* amorphous In-Ga-Zn oxide (In:Ga:Zn = 1:1:4), metal atom (of those within 4 Å) whose 1s level changes most at interstitial H (charge +1): HSE06 on r²SCAN geometries (remark: such values missed their lab check; a learned potential made the glass; some sites include a lasting rearrangement of the glass) ⁷¹Ga nuclear quadrupole coupling constant C_Q (largest absolute value, 4 sites with Ga in that position) 23.7 MHz, 1σ dispersion of the absolute quadrupole coupling constant C_Q of gallium-71 over 4 sites occupied by gallium 6.5 MHz
* splitting of surface-bound Ta(CH3)(NH)Cl into surface-bound Ta(CH3)Cl and NH on the nitrogen-terminated (10-11) face of the epsilon phase of TaN: harmonic transition-state theory on r²SCAN+rVV10//rev-vdW-DF2 (remark: the same calculation in rev-vdW-DF2 missed its lab check on barriers; the saddle has no imaginary mode on a rigid slab) 200 °C forward rate constant, log10(k/s⁻¹) 1.1, 300 °C forward rate constant, log10(k/s⁻¹) 3.1, 400 °C forward rate constant, log10(k/s⁻¹) 4.5, log₁₀(k_−1/s⁻¹), reverse step, per site with θ = 1 for each reacting adsorbate, T = 300 °C 8.0